{"compound": "Ca2PdP3", "space_group": "P21/c, #14", "method": "r²SCAN", "heat of formation [eV atom⁻¹]": -1.01}
{"compound": "Al2Te3", "space_group": "R3, #146", "method": "r2SCAN+rVV10", "Al 3p orbital occupancy per atom": 1.8, "Te 5s orbital occupancy per atom": 1.7, "band center ε_5s − E_VBM of occupied Te states [eV]": -11.25, "Te 5p orbital occupancy per atom": 4.4, "band center ε_5p − E_VBM of occupied Te states [eV]": -2.82}
{"compound": "Co2IrNb4Se12", "space_group": "C2/m, #12", "method": "r2SCAN+rVV10", "zz component of the Co electric-field-gradient tensor in its principal axis system [×10²¹ V/m²]": -3.77, "EFG asymmetry (Co)": 0.75, "absolute value of eQV_zz/h at the cobalt nucleus [MHz]": 38.3, "highest NQR transition frequency for Co [MHz]": 7.72}
{"compound": "WMo3", "space_group": "Cmmm, #65", "method": "r²SCAN", "reflectance (λ = 450 nm) [%]": 60, "reflectance (λ = 550 nm) [%]": 58, "reflectance (λ = 633 nm) [%]": 59, "reflectance (λ = 650 nm) [%]": 59}
{"compound": "K2Ag3Br8", "space_group": "C2/m, #12", "method": "r2SCAN+rVV10", "K 3p orbital occupancy per atom": 6.0, "occupied K 3p band center relative to the Fermi level [eV]": -12.76, "Ag 4d orbital occupancy per atom": 9.6, "occupied Ag 4d band center relative to the Fermi level [eV]": -3.57, "Br 4p orbital occupancy per atom": 5.5, "occupied Br 4p band center relative to the Fermi level [eV]": -2.25}
{"compound": "ScMg2Cu9", "space_group": "R-3m, #166", "method": "r²SCAN", "σ_abs/V for a small spherical nanoparticle in water at λ = 400–700 nm [μm²/μm³]": 22, "σ_abs/V for a small spherical nanoparticle in water at λ = 700–1350 nm [μm²/μm³]": 2.6}
{"compound": "ZrNiZn2", "space_group": "Cmcm, #63", "method": "r²SCAN", "average Bader charge of Zr [e]": 1.49, "average Bader charge of Ni [e]": -0.90, "average Bader charge of Zn [e]": -0.30}
{"compound": "BaCaCo2F8", "space_group": "P-1", "method": "r2SCAN+U", "heat of formation [eV atom⁻¹]": -3.22}
{"compound": "Fe6AlSn", "space_group": "P4/mmm, #123", "method": "r²SCAN", "σ_abs/V for a small spherical nanoparticle in water at λ = 400–700 nm [μm²/μm³]": 18, "σ_abs/V for a small spherical nanoparticle in water at λ = 700–1350 nm [μm²/μm³]": 6.4}
{"compound": "TlRa2BiO6", "space_group": "I4/m", "method": "r²SCAN", "Tl 6s orbital occupancy per atom": 0.8, "band center ε_6s − E_VBM of occupied Tl states [eV]": -5.41, "Tl 6p orbital occupancy per atom": 0.8, "band center ε_6p − E_VBM of occupied Tl states [eV]": -3.18, "Bi 6s orbital occupancy per atom": 1.0, "band center ε_6s − E_VBM of occupied Bi states [eV]": -8.49}
{"compound": "BaCaCoN2", "space_group": "C2/m, #12", "method": "r2SCAN shifted to the HSE06 gap", "calculated absorption onset energy minus bandgap [eV]": 0.01, "direct optical absorption onset E_onset at 10 μm⁻¹ [eV]": 2.03, "direct-transition absorption coefficient α(589 nm) [per μm]": 13, "photovoltaic efficiency limit of a 0.5 μm film from direct optical transitions [%]": 29.5}
{"compound": "Y2MgCo9", "space_group": "R3m, #160", "method": "r²SCAN", "logarithmic volume derivative of the magnetic moment": 0.69, "bulk modulus [GPa]": 125}
{"compound": "MgOsO4", "space_group": "Cmmm", "system": "189Os Mössbauer spectrum", "method": "r²SCAN", "isomer shift δ at the Os site referred to the iridium-189 source [mm/s]": -1.29}
{"compound": "MgSn(SO4)2", "space_group": "C2/m", "method": "r2SCAN shifted to the HSE06 gap", "direct optical absorption onset E_onset at 1 μm⁻¹ [eV]": 5.62, "calculated absorption onset energy minus bandgap [eV]": 0.22, "direct optical absorption onset E_onset at 10 μm⁻¹ [eV]": 5.63, "direct-transition absorption coefficient α(589 nm) [per μm]": 0.00, "photovoltaic efficiency limit of a 0.5 μm film from direct optical transitions [%]": 0.0}
{"compound": "Sr2AlSi", "space_group": "Amm2, #38", "method": "r²SCAN", "CIELAB lightness L*": 69, "CIELAB a* (+ red, − green)": 9, "b* value": -2, "colour coordinate C* (CIELAB)": 9}
{"compound": "Ni15PdZn4", "space_group": "P4/mmm, #123", "method": "r²SCAN", "net magnetic moment μ [μB per atom]": 0.38}
{"compound": "Mg8AuZn2", "space_group": "Immm", "method": "r²SCAN", "remark": "metallic, and in good metals electrons carry most of the heat", "bulk/shear modulus ratio": 1.96, "speed of longitudinal sound waves [km s⁻¹]": 4.69, "sound velocity v_T (shear mode) [km s⁻¹]": 2.58, "average speed of sound [km s⁻¹]": 2.88, "θ_D [K]": 318, "minimum lattice thermal conductivity [W/m·K]": 0.76}
{"compound": "LaIn4SnS8", "space_group": "R3m, #160", "method": "r2SCAN+rVV10", "mean La Bader volume [Å³]": 22.1, "mean In Bader volume [Å³]": 18.3, "mean Sn Bader volume [Å³]": 29.2, "mean S Bader volume [Å³]": 29.9}
{"compound": "Pd2Au4Bi3", "space_group": "C2/m", "method": "r²SCAN", "real part of the dielectric function at 633 nm": -1.9, "ε_2 at 633 nm": 22}
{"compound": "HfNbB4", "space_group": "Immm, #71", "method": "r²SCAN", "minimum B–B interatomic distance [Å]": 1.79, "first-neighbor distance r(Hf–B) [Å]": 2.47, "first-neighbor distance r(Nb–B) [Å]": 2.48}
{"compound": "Mg5CdO6", "space_group": "C2/m", "method": "HSE06", "calculated direct band gap [eV]": 5.01, "calculated band gap with SOC [eV]": 4.55}
{"compound": "Er", "space_group": "P63/mmc", "method": "r²SCAN", "Er 5d orbital occupancy per atom": 2.0, "occupied Er 5d band center relative to the Fermi level [eV]": -1.08}
{"compound": "ZrTaNb3", "space_group": "Cmcm", "method": "r²SCAN", "mean atomic volume [Å³/atom]": 18.9}
{"compound": "Ti4Ir5Cu", "space_group": "P4/mmm", "method": "r²SCAN", "ρλ along the worst axis [×10⁻¹⁶ Ω m²]": 147}
{"compound": "C10H13N5OS", "space_group": "C2, #5", "method": "r2SCAN+rVV10", "splitting of the top two valence bands [eV]": 0.00}
{"compound": "RhAu8", "space_group": "I4/mmm, #139", "method": "r²SCAN", "ρλ along the worst axis [×10⁻¹⁶ Ω m²]": 11.2}
{"compound": "Pd8Bi2Se", "space_group": "C2/m, #12", "method": "r²SCAN", "real part of the dielectric function at 633 nm": -2.1, "ε_2 at 633 nm": 21}
{"compound": "AgInTiTe3", "space_group": "P21/m, #11", "method": "r2SCAN+rVV10", "mean atomic volume [Å³/atom]": 27.1}
{"compound": "ZrTi5Al3", "space_group": "P63/mcm, #193", "method": "r²SCAN", "net magnetic moment μ [μB per atom]": 0.00}
{"compound": "YbRhSn", "space_group": "P-62m, #189", "method": "r²SCAN", "heat of formation [eV atom⁻¹]": -0.81}
{"compound": "Zr2PtBe2", "space_group": "P4/mbm, #127", "method": "r²SCAN", "mean atomic volume [Å³/atom]": 15.1}
{"compound": "Au3Sn2", "space_group": "P-3m1, #164", "method": "r²SCAN", "first-neighbor distance r(Au–Sn) [Å]": 2.73, "minimum Au–Au interatomic distance [Å]": 2.97}